| compound | symmetry | functional | remark | static dielectric constant | expt. |
|---|---|---|---|---|---|
| double perovskite Ba2MnMoO6 | Fm-3m | r²SCAN+U and HSE06 | - | 40.0 | - |
| β-NiUO4 | - | r²SCAN+U and HSE06 | - | 14.9 | - |
| BeCdSi2As4 | I-4 | r²SCAN | - | 12.3 | - |
| copper(I) oxide (Cu2O) | I41/amd, No. 141 | r²SCAN | - | 19.9 | Cu2O (cuprite, Pn-3m): static permittivity 7.6 (at 1 MHz) |
| ordered Mg0.2Zn0.8Te | P3m1, No. 156 | r²SCAN and r²SCAN+rVV10 | - | 9.5 | - |
| distrontium cuprate (Sr2CuO3) | Immm, No. 71 | PBEsol+U | - | 14.7 | - |
| Sr4FeSbO8 | Cmmm, No. 65 | r²SCAN+U and HSE06 | has imaginary modes | 21.2 | - |
| LaYZn2As2O2 | P4mm, No. 99 | r²SCAN | - | 24.7 | - |
| Ag2CdSnS4 | Pmn21, No. 31 | r²SCAN and r²SCAN+rVV10 | - | 9.4 | - |
| (C4H10N2)(C6H6O2) | P-1, No. 2 | r²SCAN and r²SCAN+rVV10 | - | 3.5 | - |
| scandium thiophosphate (ScPS4) | P-1, No. 2 | r²SCAN and r²SCAN+rVV10 | - | 8.7 | - |
| K2CoCr4O14·2H2O | P-1, No. 2 | r²SCAN+U and HSE06 | - | 6.3 | - |
| uranyl difluoride (UO2F2) | R-3m, No. 166 | r²SCAN and r²SCAN+rVV10 | - | 6.7 | - |
| CaMgCoF6 | P-31c, No. 163 | r²SCAN+U and HSE06 | - | 5.9 | - |
| lithium nitridotungstate (Li6WN4) | P42/nmc, No. 137 | r²SCAN | - | 9.2 | - |
| BaGeIrO6 | P312 | r²SCAN and HSE06 | - | 13.9 | - |
| Rb4OBr2 | I4/mmm, No. 139 | r²SCAN and r²SCAN+rVV10 | - | 8.9 | - |
| Sr2RhRuO8 | P1, No. 1 | r²SCAN and HSE06 | - | 18.1 | - |
| beta-calcium metasilicate | P-1, No. 2 | r²SCAN | - | 7.0 | static permittivity 6 (wollastonite) |
| Sm2GeB2O8 | Pbcn, No. 60 | r²SCAN | - | 11.8 | - |
| BaHf2O5 | C2/m, No. 12 | r²SCAN | - | 26.7 | - |
| ZrTe5 | Cm | r²SCAN and r²SCAN+rVV10 | - | 79.0 | - |
| CaZr(AsO4)2 | I-4m2 | r²SCAN | - | 11.5 | - |
| Ba2CoSbO6 | I4/mmm, No. 139 | r²SCAN+U and HSE06 | - | 24.5 | - |
| ordered GeTe0.5Se0.5 | R3m, No. 160 | r²SCAN and r²SCAN+rVV10 | - | 22.7 | - |
| CaLaAlO4 | I4mm | r²SCAN | - | 21.4 | - |
| Rb2Se2 | P-62m | r²SCAN and r²SCAN+rVV10 | - | 5.4 | - |
| Ca6NiN5 | P63/mcm | r²SCAN and HSE06 | - | 13.9 | - |
| C6H4MoN6O8Zn2 | I-42m, No. 121 | r²SCAN and r²SCAN+rVV10 | - | 3.9 | - |
| Sr3Mn2TiO9 | P-3m1, No. 164 | r²SCAN+U and HSE06 | - | 53.7 | - |
| Na2CrCl4 | P21/c, No. 14 | r²SCAN+U and HSE06 | - | 7.0 | - |
| γ-silver sulfide iodide | - | r²SCAN | - | 14.3 | - |